Relaxed structures from a DFT study of the reaction Ge-H* + BCl3 → Ge-Cl* + BHCl2 (ligand's swap with surface hydrogen) on Ge(100)-(2×1), with one H on each dimer atom

They can include metastable forms and reference structures, such as a clean host or a free molecule. Learned potentials proposed many of the starting structures, and made any amorphous part.

A slab (BCl3Ge56H24), relaxed in r2SCAN+rVV10 with the first 32 atoms held:
84
Lattice="11.3135 0 0 0 11.3135 0 0 0 27.5" pbc="T T F"
H 3.677 0.849 6.007
H 9.331 0.846 6
H 4.808 1.98 6.007
H 10.467 1.982 6
H 0.846 3.674 6
H 6.505 3.677 6.007
H 1.982 4.811 6
H 7.637 4.808 6.007
H 3.674 6.503 6
H 9.334 6.505 6.007
H 4.811 7.639 6
H 10.465 7.637 6.007
H 0.849 9.334 6.007
H 6.503 9.331 6
H 1.98 10.465 6.007
H 7.639 10.467 6
Ge 2.828 0 6.937
Ge 8.485 0 6.937
Ge 0 2.828 6.937
Ge 5.657 2.828 6.937
Ge 2.828 5.657 6.937
Ge 8.485 5.657 6.937
Ge 0 8.485 6.937
Ge 5.657 8.485 6.937
Ge 1.414 1.414 8.352
Ge 7.071 1.414 8.352
Ge 4.243 4.243 8.352
Ge 9.899 4.243 8.352
Ge 1.414 7.071 8.352
Ge 7.071 7.071 8.352
Ge 4.243 9.899 8.352
Ge 9.899 9.899 8.352
Ge 11.289 0.022 9.759
Ge 2.808 2.849 9.759
Ge 8.506 2.807 9.754
Ge 0.024 5.633 9.759
Ge 5.634 5.681 9.758
Ge 2.848 8.465 9.754
Ge 8.463 8.507 9.76
Ge 5.679 11.292 9.759
Ge 4.244 1.413 11.088
Ge 7.067 4.237 11.08
Ge 9.9 7.069 11.084
Ge 1.418 9.903 11.082
Ge 4.241 7.078 11.25
Ge 9.892 1.414 11.251
Ge 1.416 4.242 11.256
Ge 7.071 9.899 11.256
Ge 8.487 5.647 12.441
Ge 0.005 8.484 12.445
Ge 2.834 11.309 12.45
Ge 5.661 2.824 12.451
Ge 8.47 0.012 12.718
Ge 11.312 2.82 12.707
Ge 2.837 5.659 12.71
Ge 5.643 8.498 12.715
Ge 1.495 1.331 13.994
Ge 6.975 1.493 14.026
Ge 4.328 4.164 13.998
Ge 9.81 4.304 14
Ge 7.11 6.963 13.987
Ge 1.351 7.16 14.001
Ge 10.003 9.861 13.995
Ge 4.164 9.994 14.025
Ge 9.056 7.909 15.099
Ge 3.344 2.314 15.249
Ge 5.103 0.554 15.287
Ge 7.955 3.349 15.278
Ge 6.187 5.107 15.284
Ge 10.82 6.148 15.25
Ge 2.307 9.015 15.278
Ge 0.553 10.788 15.281
H 8.62 8.318 16.628
H 5.437 0.224 16.742
H 2.951 2.702 16.684
H 8.345 2.978 16.717
H 5.806 5.496 16.717
H 11.131 5.834 16.721
H 2.676 8.628 16.718
H 0.168 11.173 16.714
Cl 6.136 8.643 17.116
Cl 8.315 10.78 17.206
B 7.833 9.077 17.56
Cl 8.456 8.367 19.076

A slab (BCl3Ge56H24), relaxed in r2SCAN+rVV10 with the first 32 atoms held:
84
Lattice="11.3135 0 0 0 11.3135 0 0 0 27.5" pbc="T T F"
H 3.677 0.849 6.007
H 9.331 0.846 6
H 4.808 1.98 6.007
H 10.467 1.982 6
H 0.846 3.674 6
H 6.505 3.677 6.007
H 1.982 4.811 6
H 7.637 4.808 6.007
H 3.674 6.503 6
H 9.334 6.505 6.007
H 4.811 7.639 6
H 10.465 7.637 6.007
H 0.849 9.334 6.007
H 6.503 9.331 6
H 1.98 10.465 6.007
H 7.639 10.467 6
Ge 2.828 0 6.937
Ge 8.485 0 6.937
Ge 0 2.828 6.937
Ge 5.657 2.828 6.937
Ge 2.828 5.657 6.937
Ge 8.485 5.657 6.937
Ge 0 8.485 6.937
Ge 5.657 8.485 6.937
Ge 1.414 1.414 8.352
Ge 7.071 1.414 8.352
Ge 4.243 4.243 8.352
Ge 9.899 4.243 8.352
Ge 1.414 7.071 8.352
Ge 7.071 7.071 8.352
Ge 4.243 9.899 8.352
Ge 9.899 9.899 8.352
Ge 11.289 0.022 9.758
Ge 2.808 2.85 9.76
Ge 8.506 2.807 9.755
Ge 0.023 5.634 9.759
Ge 5.634 5.679 9.758
Ge 2.849 8.463 9.753
Ge 8.464 8.507 9.76
Ge 5.679 11.293 9.758
Ge 4.246 1.415 11.087
Ge 7.066 4.236 11.083
Ge 9.902 7.072 11.086
Ge 1.419 9.902 11.078
Ge 4.238 7.072 11.249
Ge 9.894 1.416 11.251
Ge 1.415 4.242 11.257
Ge 7.073 9.902 11.255
Ge 8.489 5.648 12.442
Ge 0.01 8.486 12.444
Ge 2.831 11.312 12.443
Ge 5.661 2.823 12.456
Ge 8.475 0.013 12.718
Ge -0.001 2.821 12.71
Ge 2.834 5.657 12.715
Ge 5.64 8.498 12.705
Ge 1.496 1.326 13.994
Ge 6.979 1.492 14.03
Ge 4.324 4.158 14.005
Ge 9.812 4.308 14.005
Ge 7.105 6.966 13.98
Ge 1.347 7.16 14.006
Ge 10.01 9.862 13.992
Ge 4.155 9.988 14.012
Ge 9.053 7.917 15.096
Ge 5.107 0.534 15.284
Ge 3.347 2.299 15.256
Ge 7.955 3.353 15.282
Ge 6.183 5.111 15.282
Ge 10.812 6.157 15.256
Ge 2.302 9.018 15.28
Ge 0.552 10.792 15.287
H 8.627 8.343 16.608
H 5.444 0.162 16.731
H 2.957 2.685 16.692
H 8.341 2.987 16.723
H 5.805 5.519 16.712
H 11.123 5.843 16.725
H 2.685 8.632 16.716
H 0.177 11.197 16.714
Cl 8.398 10.849 17.111
B 8.64 9.188 17.781
Cl 10.268 8.847 18.453
Cl 7.232 8.473 18.622

A slab (BCl3Ge56H24), relaxed in r2SCAN+rVV10 with the first 32 atoms held:
84
Lattice="11.3135 0 0 0 11.3135 0 0 0 27.5" pbc="T T F"
H 3.677 0.849 6.007
H 9.331 0.846 6
H 4.808 1.98 6.007
H 10.467 1.982 6
H 0.846 3.674 6
H 6.505 3.677 6.007
H 1.982 4.811 6
H 7.637 4.808 6.007
H 3.674 6.503 6
H 9.334 6.505 6.007
H 4.811 7.639 6
H 10.465 7.637 6.007
H 0.849 9.334 6.007
H 6.503 9.331 6
H 1.98 10.465 6.007
H 7.639 10.467 6
Ge 2.828 0 6.937
Ge 8.485 0 6.937
Ge 0 2.828 6.937
Ge 5.657 2.828 6.937
Ge 2.828 5.657 6.937
Ge 8.485 5.657 6.937
Ge 0 8.485 6.937
Ge 5.657 8.485 6.937
Ge 1.414 1.414 8.352
Ge 7.071 1.414 8.352
Ge 4.243 4.243 8.352
Ge 9.899 4.243 8.352
Ge 1.414 7.071 8.352
Ge 7.071 7.071 8.352
Ge 4.243 9.899 8.352
Ge 9.899 9.899 8.352
Ge 11.291 0.021 9.757
Ge 8.508 2.807 9.755
Ge 2.807 2.85 9.76
Ge 0.022 5.635 9.76
Ge 5.634 5.68 9.757
Ge 2.85 8.463 9.755
Ge 8.463 8.507 9.76
Ge 5.679 11.292 9.758
Ge 4.244 1.412 11.086
Ge 7.067 4.239 11.079
Ge 9.899 7.073 11.089
Ge 1.419 9.902 11.082
Ge 9.899 1.415 11.249
Ge 1.415 4.244 11.257
Ge 4.24 7.072 11.25
Ge 7.07 9.899 11.256
Ge 5.659 2.826 12.447
Ge 8.486 5.647 12.443
Ge 0.011 8.484 12.448
Ge 2.833 11.311 12.448
Ge 8.477 0.013 12.711
Ge 0.001 2.822 12.71
Ge 2.835 5.657 12.715
Ge 5.642 8.494 12.712
Ge 1.5 1.33 13.998
Ge 6.985 1.501 14.015
Ge 4.329 4.158 14.002
Ge 9.813 4.308 14.001
Ge 7.11 6.963 13.991
Ge 1.348 7.158 14.01
Ge 10.006 9.861 13.995
Ge 4.155 9.985 14.02
Ge 9.061 7.908 15.109
Ge 5.124 0.535 15.276
Ge 3.357 2.299 15.261
Ge 7.957 3.356 15.28
Ge 6.181 5.108 15.287
Ge 10.818 6.147 15.254
Ge 2.296 9.019 15.289
Ge 0.546 10.798 15.288
H 8.669 8.304 16.626
H 5.5 0.166 16.717
H 2.972 2.683 16.698
H 8.346 2.979 16.717
H 5.782 5.503 16.713
H 11.134 5.817 16.714
H 2.673 8.634 16.726
H 0.151 11.212 16.709
B 8.847 8.269 18.073
Cl 10.6 8.613 18.275
Cl 8.319 6.598 18.462
Cl 7.717 9.599 18.468

A slab (BCl3Ge56H24), relaxed in r2SCAN+rVV10 with the first 32 atoms held:
84
Lattice="11.3135 0 0 0 11.3135 0 0 0 27.5" pbc="T T F"
H 3.677 0.848 6.007
H 9.331 0.846 6
H 4.808 1.98 6.007
H 10.467 1.982 6
H 0.846 3.674 6
H 6.505 3.677 6.007
H 1.982 4.811 6
H 7.637 4.808 6.007
H 3.674 6.503 6
H 9.334 6.505 6.007
H 4.811 7.639 6
H 10.465 7.637 6.007
H 0.848 9.334 6.007
H 6.503 9.331 6
H 1.98 10.465 6.007
H 7.639 10.467 6
Ge 2.828 0 6.937
Ge 8.485 0 6.937
Ge 0 2.828 6.937
Ge 5.657 2.828 6.937
Ge 2.828 5.657 6.937
Ge 8.485 5.657 6.937
Ge 0 8.485 6.937
Ge 5.657 8.485 6.937
Ge 1.414 1.414 8.352
Ge 7.071 1.414 8.352
Ge 4.243 4.243 8.352
Ge 9.899 4.243 8.352
Ge 1.414 7.071 8.352
Ge 7.071 7.071 8.352
Ge 4.243 9.899 8.352
Ge 9.899 9.899 8.352
Ge 11.292 0.022 9.758
Ge 2.807 2.849 9.758
Ge 8.507 2.807 9.757
Ge 0.021 5.635 9.758
Ge 5.635 5.681 9.758
Ge 2.852 8.463 9.757
Ge 8.461 8.507 9.758
Ge 5.678 11.29 9.758
Ge 4.242 1.412 11.084
Ge 7.071 4.244 11.083
Ge 9.896 7.07 11.084
Ge 1.419 9.901 11.082
Ge 9.899 1.415 11.251
Ge 1.415 4.243 11.252
Ge 4.245 7.075 11.256
Ge 7.067 9.896 11.256
Ge 5.657 2.828 12.44
Ge 8.481 5.658 12.45
Ge 0.003 8.485 12.436
Ge 2.831 11.311 12.451
Ge 8.481 0 12.707
Ge 0 2.828 12.709
Ge 2.832 5.658 12.71
Ge 5.654 8.486 12.727
Ge 1.495 1.335 14
Ge 6.986 1.495 13.997
Ge 4.328 4.161 13.996
Ge 9.818 4.323 13.999
Ge 7.148 6.984 14.018
Ge 1.334 7.155 13.995
Ge 9.984 9.821 13.986
Ge 4.16 9.986 14.021
Ge 9.032 7.951 15.239
Ge 5.124 0.546 15.268
Ge 3.357 2.305 15.255
Ge 7.959 3.351 15.257
Ge 6.191 5.108 15.269
Ge 10.79 6.184 15.254
Ge 2.281 9.021 15.261
Ge 0.522 10.788 15.256
H 5.506 0.202 16.715
H 2.978 2.687 16.697
H 8.338 2.97 16.698
H 5.807 5.452 16.715
H 11.162 5.818 16.701
H 8.697 8.35 16.686
H 2.625 8.639 16.711
H 0.137 11.16 16.698
Cl 5.546 8.467 17.406
B 6.898 8.492 18.507
Cl 7.595 10.014 18.984
Cl 7.5 7 19.172
